When La5P4Te (space group Immm, No. 71) is calculated with r2SCAN+rVV10, the unscreened plasma energy of free electrons is 2.80 eV, the least unscreened plasma energy over polarisations is 2.36 eV, the lowest plasmon is 0.95 eV, the interband onset is 1.44 eV, the width of clear window above plasmon is 0.49 eV and the sunlight absorbed by an opaque piece is 67 %.
We ran r2SCAN on TiMoGe4 (space group Cmmm, No. 65) and found that its unscreened plasma energy of free electrons is 4.72 eV, its least unscreened plasma energy over polarisations is 4.20 eV, its lowest plasmon is 19.17 eV, its sunlight absorbed by an opaque piece is 43 %, its daylight through a 10 nm film is 18 % and its width of hyperbolic range is 0.00 eV.
When MoAlGe (space group P3_212, No. 153) is calculated with r2SCAN, the unscreened plasma energy of free electrons is 2.70 eV, the least unscreened plasma energy over polarisations is 2.27 eV, the lowest plasmon is 20.30 eV, the sunlight absorbed by an opaque piece is 54 %, the daylight through a 10 nm film is 26 % and the width of hyperbolic range is 0.01 eV.
We ran r2SCAN on Hf2NiPtCu2Al2 (space group P-4m2, No. 115) and found that its unscreened plasma energy of free electrons is 3.49 eV, its lowest plasmon is 16.20 eV, its plasmonic quality −ε1/ε2 at 633 nm is 0.07, its sunlight absorbed by an opaque piece is 48 %, its daylight through a 10 nm film is 35 % and its width of hyperbolic range is 0.00 eV.